We ran r2SCAN on Y3PdGe3 [C2/m] and found that its elastic constant C44 is 67.2 GPa, its elastic constant C55 is 53.0 GPa, its elastic constant C66 is 63.6 GPa, its elastic constant C15 is -2.4 GPa, its elastic constant C25 is 4.6 GPa and its elastic constant C35 is 3.6 GPa. We ran r²SCAN+rVV10 on CuMn₂InSe₄ [#121] and found that its elastic constant C11 is 72.6 GPa, its elastic constant C12 is 51.2 GPa, its elastic constant C13 is 52.0 GPa, its elastic constant C33 is 75.0 GPa, its elastic constant C44 is 24.8 GPa and its elastic constant C66 is 25.4 GPa. We ran r²SCAN+rVV10 on BaSr3Ir2 [C2/m] and found that its elastic constant C44 is 12.5 GPa, its elastic constant C55 is 8.1 GPa, its elastic constant C66 is 4.9 GPa, its elastic constant C15 is 4.2 GPa, its elastic constant C25 is -4.1 GPa and its elastic constant C35 is 4.1 GPa. When Ba(VO)₂(HSeO₃)₂(SeO₃)₂ [#14] is calculated with r²SCAN+U, the elastic constant C44 is 24.0 GPa, the elastic constant C55 is 34.9 GPa, the elastic constant C66 is 15.8 GPa, the elastic constant C15 is -1.3 GPa, the elastic constant C25 is 3.3 GPa and the elastic constant C35 is 3.3 GPa. We ran r²SCAN+rVV10 on ZnInGaTe₂S₂ [#1] and found that its elastic constant C24 is -11.8 GPa, its elastic constant C25 is -0.4 GPa, its elastic constant C26 is 0.0 GPa, its elastic constant C34 is -9.8 GPa, its elastic constant C35 is 0.0 GPa and its elastic constant C36 is 0.1 GPa. When CuC₃N₇H₄ [#2] is calculated with r²SCAN+rVV10, the elastic constant C24 is 1.6 GPa, the elastic constant C25 is -2.0 GPa, the elastic constant C26 is 0.6 GPa, the elastic constant C34 is 10.5 GPa, the elastic constant C35 is -3.5 GPa and the elastic constant C36 is -6.0 GPa. We ran r²SCAN+rVV10 on Cu₂C₄N₂H₄SI₂ [#2] and found that its elastic constant C24 is -3.4 GPa, its elastic constant C25 is -0.1 GPa, its elastic constant C26 is -4.0 GPa, its elastic constant C34 is -0.6 GPa, its elastic constant C35 is 1.2 GPa and its elastic constant C36 is -1.0 GPa. When YNbAl4 [F-43m] is calculated with r2SCAN, the elastic constant C11 is 234 GPa, the elastic constant C12 is 52.7 GPa and the elastic constant C44 is 81.1 GPa. We ran r²SCAN+rVV10 on C16H10FNOS [P-1] and found that its elastic constant C45 is 0.1 GPa, its elastic constant C46 is -1.6 GPa and its elastic constant C56 is -0.6 GPa. When Y6BiSb2Se3 [C2/m] is calculated with r²SCAN+rVV10, the elastic constant C44 is 76.3 GPa, the elastic constant C55 is 35.3 GPa, the elastic constant C66 is 33.3 GPa, the elastic constant C15 is 19.2 GPa, the elastic constant C25 is -12.0 GPa and the elastic constant C35 is -9.3 GPa. We ran r2SCAN on Sc₄GeAsS₂ [#10] and found that its elastic constant C46 is 14.4 GPa. When NaEr(SO₄)₂ [#11] is calculated with r2SCAN, the elastic constant C44 is 20.2 GPa, the elastic constant C55 is 33.9 GPa, the elastic constant C66 is 19.7 GPa, the elastic constant C15 is 0.4 GPa, the elastic constant C25 is 6.6 GPa and the elastic constant C35 is 8.2 GPa.